First-principles data

MgNi9Sb2 in P4/mmm, no. 123, neutral Sb vacancy defect, periodic cell with 48 atoms / DFT-r2SCAN / electronic DOS in a window of about ±0.4 eV centered on the Fermi energy: 0.718 states/eV per atom / spin polarization around the Fermi energy: -27.91 % / net spin magnetization integrated over the cell: 6.643 μ_B / largest local spin magnetic moment μ_spin: 0.573 μ_B
Nb3VTe8, sheet / DFT-PBEsol (remark: not the ground state) / electronic DOS in a window of about ±0.4 eV centered on the Fermi energy: 0.661 states/eV per atom / spin polarization around the Fermi energy: -2.17 % / largest local spin magnetic moment μ_spin: 1.144 μ_B
CaRuIrSi2 in I-4m2 / DFT-PBEsol (remark: without LO-TO splitting) / highest-frequency Γ mode without LO–TO splitting: 410 cm⁻¹
Bi2SSe2 in R3m, no. 160 / HSE06+D3 / unit cell dimension a: 4.092 Å / lattice parameter c: 29.21 Å / mass density: 7.148 g/cc / mean nearest-neighbor separation: 2.834 Å / mean interlayer d-spacing: 9.738 Å
Mg2MnBr6 in P-31m, no. 162 / DD-RSH-CAM / net spin moment: 0.6 Bohr magnetons per atom
chalcopyrite BeGeAs2(110), thickness t = 15.3 Å / TASK / electron affinity (EA): 4.5 eV
PtTe(101) in P4_2/mmc, no. 131, thickness t = 3.4 Å / HISS+SOC (remark: doubtful) / computed minimum direct energy gap: 0.584 eV
Sn2Ge3SeTe4 in R3m, no. 160 / rev-vdW-DF2 / hole effective mass mh* harmonically averaged over directions: 0.379 m_e